First-principles data

ωB97X-D3(BJ) predicts that gaseous Cu(acac)(C2H4)⁺ (doublet, cation of: (acetylacetonato)(ethylene)copper) has a Cu–O interatomic distance (central atom to ligand) of 2.025 Å, a Cu–C interatomic distance (central atom to ligand) of 2.054 Å, a C2H4-Cu-O angle of 135 degrees and an O–Cu–O angle of 90 deg. PBEsol ΔSCF on r2SCAN+rVV10 geometries gives a surface Zn atom (bonded to 4 O; 1.6 Å below the adsorbate-free surface's top heavy atom) beside the adsorbed product of the step Ta(NMe2)5 → Ta(NMe2)4* + NMe2* on bare, unpassivated amorphous InGaZnO4 (adsorbed at a surface density of 0.86 × 10¹⁴ per cm²) (remark: its lab check passed, but had no case like this; one small patch, and a learned potential made the glass; the product may have lower forms) a Zn 2p3/2 chemical shift referenced to the substrate's own Zn 2p3/2 line of -0.07 eV. B2GP-PLYP-D3(BJ)//ωB97X-D3(BJ) gives the gas-phase dissociative electron attachment e⁻ + GaH(NEtMe) → GaH + NEtMe⁻ (remark: not checked against measurements) a thermochemical onset at 0 K of 1.14 eV. PBE0-D3(BJ)//ωB97X-D3(BJ) predicts that gaseous LuF2 (name: lutetium difluoride) (remark: not checked against measurements) has a vertical ionisation energy (VIE) of 7.15 eV, an adiabatic IE of 7.04 eV, an electron affinity at the fixed neutral geometry of 1.29 eV, an EA_ad of 1.32 eV and an anion vertical detachment energy of 1.39 eV. r2SCAN on r2SCAN+rVV10 geometries gives a B atom (in BBr2; bonded to 2 Br, and to 3 Cu of the surface) of reacted BBr3 (split into BBr2 (on Cu) and Br (on Cu)) on bare Cu(111) (coverage 1.14 per nm²) (remark: other products may be lower) a B Bader charge (ground state) of 0.73 e, an atoms-in-molecules (AIM) charge on B with the core vacancy present and its charge counted of -0.43 e and an adsorbate Bader electron gain in the core-hole state (overstates charge transfer) of 1.32. detailed balance with unit sticking on rev-vdW-DF2 predicts that SiH2Cl2 on Rh(211) (remark: this method missed its lab check on binding energies) has a log10 k_des (s⁻¹) at 200 °C of 7.3, a log10 k_des (s⁻¹) at 300 °C of 8.8 and a log10 k_des (s⁻¹) at 400 °C of 9.8. r2SCAN+rVV10 gives the reaction Si-N + H2O → Si-OH + H-N of one molecule with one Si-N bond in amorphous SiBCN with 8% H (modelled as Si28B24N54C8H10) (mean over 3 typical bonds) (remark: barely checked against measurements; the glass is a bond-switching model; this glass's gap and easiest reactions may be those of defects; probably about 0.2 eV too low, to judge by coupled cluster on molecules; many such bonds gave no path; at some sites the attacked bond doesn't fully break; at some sites it includes the molecule's move from another atom, where it may react more easily) a barrier to reaction from the molecule's energetically most favourable state beside the bond of 1.57 eV. r2SCAN+rVV10 predicts that Fe:HfO2 in the non-polar Pbcn phase, with Fe on 6.25% of cation sites and compensating V_O on 1.56% of O sites (zero pressure, one Hf30Fe2O63 SQS) has an effective coordination number of Fe of 5.3, a mean interatomic distance from Fe to its bonded neighbors of 1.997 Å, an effective coordination number of Hf of 5.8, a mean interatomic distance from Hf to its bonded neighbors of 2.077 Å, an effective coordination number of O of 2.9 and a mean interatomic distance from O to its bonded neighbors of 2.072 Å. RPBE//r2SCAN+rVV10 predicts that the reaction Al* + 3 F* + 3 H2(g) → Al vacancy + AlH3(g) + 3 HF(g) at a top Al atom (originally bonded to 3 F and 3 O) on F-terminated α-Al2O3(0001) (10.2 F/nm²) (1.37 nm² cell of a rebuilt version of the surface) (remark: r2SCAN+rVV10 missed its lab check on which materials etch; the starting site has a lower form; the surface has many rebuilt forms, and lower ones may exist) has an overall reaction energy, normalised to the number of atoms removed of 7.64 eV. r2SCAN + a Boltzmann size-effect model predicts that AuGa2 (Fm-3m) ((110) top surface, current in that plane and perpendicular to [1-10], single crystal with fully diffuse surfaces) (remark: not checked against measurements; its bulk resistivity comes from a calculation that missed its lab check) has an electrical resistivity as a 5 nm thin film at 295 K of 18.6 μΩ-cm, an electrical resistivity as a 10 nm thin film at 295 K of 14.7 μΩ-cm and an electrical resistivity as a 20 nm thin film at 295 K of 12.5 μΩ-cm. HSE06 predicts that O on P's site in zinc-blende InP (F-43m) (remark: not converged with the cell's size; a charge may not be stable; this method missed its lab check) has a charge-state transition level (0/−1) referenced to the VBM of 1.32 eV and a charge-state transition level (0/−1) under the CBM of 0.09 eV. ωB97M-V//ωB97X-D3(BJ) predicts that dissociative electron attachment to gas-phase CF2=CH giving F⁻ + C2HF (parent molecule: 2,2-difluorovinyl radical) (remark: not checked against measurements) has a thermochemical onset at 0 K of -0.61 eV. r2SCAN+rVV10 gives an m-HfO2 (-111) slab in vacuum (P21/c, 6 cation layers) (clean surfaces, 2 Sc substituting for Hf and 1 O vacancy per 44 Å² cell, dopants in the subsurface (second) cation layer) (remark: this method missed its lab check) a segregation energy from the film's middle (negative if favorable) of -0.113 eV per Sc. ωB97X-D3(BJ) gives gaseous In(OiPr)2⁺ (singlet, cation of: diisopropoxoindium) (remark: the ion is at best metastable) a zero-point energy of 5.340 eV. HSE06 predicts that theta-Al2Cu (I4/mcm) (after r2SCAN structural relaxation) has a resistivity–mean free path product for transport along a, constant-λ approximation of 8.29 ×10⁻¹⁶ Ω m², a ρ₀λ product along c (constant mean free path approximation) of 6.77 ×10⁻¹⁶ Ω m² and a ρ·λ (constant-MFP model, with ρ taken as 3/Tr σ) of 7.71 ×10⁻¹⁶ Ω m². one-shot HSE06 on r2SCAN+rVV10 orbitals and geometries predicts that a free-standing (111) film of 8 cation layers cut from polar orthorhombic (Pca21) HfO2 (polar axis c, with 4 H2O taken up on each face and 1 × (H⁺ taken off on the positive face and H⁺ added on the negative face) per 45 Å² cell) (remark: not checked against measurements; some molecules are loosely bound and turn easily; sensitive to the arrangement of H; the k-mesh can miss a band edge) has an electron affinity of the P+ face measured from the bulk E_C of 0.85 eV and a depth of the bulk conduction band minimum below the vacuum level of the negative polar face of -0.34 eV. r2SCAN+rVV10 gives tBuCOOH adsorbed on TiN(111), with a full layer of O in the places of the next N (molecular adsorption, coverage 1.08 nm⁻²) (remark: an idealized termination; at best metastable, as a reacted form is lower in r2SCAN+rVV10; a bond of the surface opens) a shortest O-Ti bond length between adsorbate and surface of 1.98 Å, a shortest H···acceptor distance in an O-H···O hydrogen bond from the adsorbate of 1.69 Å, a largest C-O bond length change upon adsorption of -0.066 Å, a largest O-H bond length change upon adsorption of 0.037 Å and a largest change in C-C bond length on adsorption of -0.020 Å. unimolecular rate theory on CCSD(T)//PBE0-D3(BJ) gives gaseous RuOF3 (p = 10 Pa, p(N2) = 100 Pa) (remark: the same calculation in ωB97M-V missed its lab check on main-group rates; a ground state's spin is unsure) a decadic logarithm of the maximum total rate coefficient for single-step unimolecular decomposition in s⁻¹ at 100 °C of -22.5, a decadic logarithm of the maximum total rate coefficient for single-step unimolecular decomposition in s⁻¹ at 200 °C of -14.8, a decadic logarithm of the maximum total rate coefficient for single-step unimolecular decomposition in s⁻¹ at 300 °C of -9.9, a decadic logarithm of the maximum total rate coefficient for single-step unimolecular decomposition in s⁻¹ at 400 °C of -6.6 and a minimum possible temperature for the overall single-step unimolecular decomposition rate to reach 0.01 s⁻¹ of 625 °C. optB88-vdW//r2SCAN+rVV10 predicts that MoO2Cl2 adsorbed on a full inhibitor layer of acetylacetone (enol) (bound by Hacac → C5H7O2* + ½ H2; 2.7 per nm²), less one molecule per cell, on Co (0001), bare (1.47 nm² supercell) (remark: not checked against measurements) has an adsorption energy for molecular (undissociated) adsorption, negative if favorable of -2.13 eV. r2SCAN+rVV10 gives one triplet O2 molecule in BPSG with an atomic ratio B:P:Si = 3:2:14 (modeled as Si28B6P4O75) (at rest in the lowest-energy site of one cell, centered 2.84 Å from the nearest atom of the pristine glass, shortest O–O contact 2.87 Å) (remark: the glass is a bond-switching model; the search can miss sites where the gas takes an electron or reacts) a highest harmonic frequency of the guest (host atoms fixed) of 1640 cm⁻¹, a 2nd highest harmonic frequency of the guest (host atoms fixed) of 150 cm⁻¹, a harmonic wavenumber ν̃ of the 3rd highest guest mode in a rigid glass matrix of 100 cm⁻¹, an ω_harm of the guest (4th highest mode, fixed host) of 90 cm⁻¹, an ω_harm of the guest (5th highest mode, fixed host) of 60 cm⁻¹ and an ω_harm of the guest (6th highest mode, fixed host) of 50 cm⁻¹. ωB97M-V//ωB97X-D3(BJ) predicts that the gas-phase dissociation MoCl3(PMe3)2⁺ → MoCl2(PMe3)2⁺ + Cl (remark: not checked against measurements; a ground state's spin is unsure) has an energy of dissociation at 0 K of 3.52 eV. LDA on r2SCAN+rVV10 geometries gives a free-standing (111) film of 5 cation layers cut from monoclinic (P21/c) Hf0.5Zr0.5O2 (Hf and Zr in alternate planes, with 4 HF taken up on each face per 49 Å² cell) (remark: not checked against measurements; sensitive to the arrangement of H) a vacuum-level difference ΔE_vac between the two sides (absolute value) of 0.05 eV. transition-state theory on HSE06-D3(BJ)//r2SCAN+rVV10 predicts that the reaction Te (adatom) + Si (top layer) → Te (top layer) + Si (adatom) (an adatom's exchange into the top layer) on clean Si(001)-2×1 at an in-plane strain of +3.0% (2.51 nm² surface cell) (remark: not checked against measurements; a bare dimer is flat rather than buckled in some state; its electronic state is in doubt; on this stretched face a flat dimer may be lower) has a log10 k_IS→TS (k in s⁻¹, IS = start of the path) at 400 °C of 0.6, a log10 k_IS→TS (k in s⁻¹, IS = start of the path) at 600 °C of 3.4, a log10 k_IS→TS (k in s⁻¹, IS = start of the path) at 800 °C of 5.2 and a log10 k_IS→TS (k in s⁻¹, IS = start of the path) at 1000 °C of 6.5. r2SCAN on r2SCAN+rVV10 geometries gives intact adsorbed SiH4 on bare β-Si3N4(0001) (coverage 0.67 per nm²) (remark: the surface is metastable, as it has a lower form; at best metastable, as a reacted form is lower) a vacuum level with the adsorbate relative to that of the adsorbate-free surface of -0.35 eV.